Calculated properties

crystal, system, method, remark, transition level above valence band of monolayer WSe2 (+2/0) [eV]
near-interface V_N–F complex for h-BN on single-layer WSe2, 1.9 Å into the h-BN from interface 1, HSE06+D3(BJ), one site in one model; includes a wider rearrangement of the stack; its depth differs with its charge; this method missed its lab check, 0.06